According to transition-state theory on rev-vdW-DF2//r2SCAN+rVV10, MoCl5 adsorbed on bare WC(0001), ending in W (0.88 nm² supercell, gas pressure 10 Pa) (remark: not checked against measurements; a lower, reacted state exists; the adsorbed molecule has a nearly broken bond) has a log10 θeq of the intact molecule at 250 °C, neglecting reactions of 0.0.
According to optB88-vdW//rev-vdW-DF2, cyclo[C(CH2CH3)(SiI3)CHCHCHCH]* → EtCp* + SiI3* on Ni/Si-terminated NiSi(111) (remark: the same calculation in rev-vdW-DF2 missed its lab check; the saddle is mainly another motion than the bond's breaking; further bonds break past the saddle) has a forward barrier Ea,fwd, referenced to the adsorbed reactant of 0.66 eV and an ETS relative to the gas-phase reactant of -1.20 eV.
According to PBE0-D3(BJ)//ωB97X-D3(BJ), the gas-phase dissociative electron attachment e⁻ + InH3(SMe2) → InH3⁻ + Me2S (remark: not checked against measurements) has a 0 K thermochemical threshold energy of 0.10 eV.
According to ωB97M-V/SMD//B3LYP-D4, Ge-S bond breaking by HCl(aq) in GeS2 modeled as a GeH2(OH)-SGeH3 cluster (3 additional explicit water molecules, 1 M preassociated etchant, direct pathway without adduct formation) (remark: this method missed its lab check) has a gas-phase electronic contribution to the activation free energy at 25 °C of -29.2 kJ/mol, a solvation contribution to the Gibbs free energy of activation (implicit solvent, 25 °C) of 54.2 kJ/mol, a ZPE correction to the activation free energy at 25 °C of -8.4 kJ/mol, a thermal enthalpy contribution to the Gibbs free energy of activation at 25 °C of 5.5 kJ/mol and a −TΔS contribution to ΔG‡ at 25 °C of 39.1 kJ/mol.
At the r2SCAN+rVV10 level, a surface O atom (bonded to 2 H and Zr; donating an H bond to O; 0.9 Å above the adsorbate-free surface's top heavy atom) beside reacted BuPO3H2 (split into C4H10O3P (on Zr) and H (on O)) on hydroxylated monoclinic ZrO2 (-111) facet with 4.5 μ-OH groups per nm² (0.75 nm⁻² coverage) (remark: other products may be lower) shows a minimum bond distance r_min(O–H) of 0.97 Å, a longest O-H bond distance of 1.01 Å, a r(O-Zr) of 2.26 Å and a H-bond distance between its own H and the accepting O atom of 1.63 Å.
According to scalar-relativistic r2SCAN, the isolated neutral Tl–Tl diatomic system (lowest electronic state obtained, classical binary collision, repulsive part of the potential only, energy in the centre-of-mass frame) (remark: not checked against measurements) has a momentum-transport cross section for collisions at 100 eV of 6.32 Å², a momentum-transport cross section for collisions at 300 eV of 4.22 Å², a momentum-transport cross section for collisions at 1000 eV of 2.48 Å² and a momentum-transport cross section for collisions at 3000 eV of 1.43 Å².
At the PBE0-D3(BJ) level, the gas-phase reaction InI3 + H2O → InI2(OH) + HI (remark: not checked against measurements) shows a ΔrH(298 K) of 118.3 kJ/mol and a ΔrS(298 K, 1 bar) of 16 J/(mol K).
At the PBEsol on HSE06 geometries level, a Fe substitutional on Si (FeSi) in 4H-SiC (4H polytype, charge -1, spin 5/2, on the hexagonal site of Si, about C3v symmetry, nucleus: Fe with 4 C at 2.00 to 2.01 Å, part of the defect and with the most spin) (remark: transition-metal guests' couplings missed their lab check; the orbital term is left out, and may be large) shows an isotropic hyperfine constant a of iron-57 of -7.34 MHz and a ⁵⁷Fe dipolar hyperfine parameter A_dip (A∥ = A_iso + 2A_dip) of 0.01 MHz.
At the ωB97X-D3(BJ) level, the reactant complex of the gas-phase ligand exchange MoOF4 + AlH3 → MoH(O)F3 + AlH2F (singlet) shows a molar entropy at 298 K and 1 bar referenced to the isolated reactants of -144.2 J/(mol K), a d(Mo–Al) of the additional bond between the reactants of 2.82 Å, a Mayer bond order of the additional Mo–Al bond between the two reactants of 0.28, a d(O–Al) of the additional bond between the reactants of 1.87 Å, a Mayer bond order of the additional O–Al bond between the two reactants of 0.60 and a sum of Hirshfeld charges on the atoms of the first reactant of -0.05 e.
According to r2SCAN-D4//ωB97X-D3(BJ), the electron-impact fragmentation of SnOF2 gas into the cation SnF2⁺ and the atomic anion O⁻ (remark: not checked against measurements) has a 0 K thermochemical threshold energy of 11.48 eV.
According to r2SCAN+rVV10, a full inhibitor layer of imidazole (bound by imidazole + OH* → C3H3N2* + H2O) on amorphous HfO2 with 6.7 OH per nm² (1.19 nm² cell, 3.3 molecules per nm²) (remark: this method missed its lab check on layers' densities and losses; one patch of a glass that a learned potential made; the full layer is unfavourable at 200 °C and 100 Pa) has a reaction energy per molecule, averaged over the layer of 0.24 eV and a reaction energy for re-adsorption of the most weakly bound molecule of 0.49 eV.
At the r2SCAN+rVV10//rev-vdW-DF2 level, Mo(NH2)I2* decomposition to Mo(NH2)I* + I* over Mo/N-terminated β-Mo2N(001) (remark: this method puts whole depositions too far uphill; the program warned about an electronic state) shows a ΔEr (each adsorbed species calculated separately) of -0.40 eV.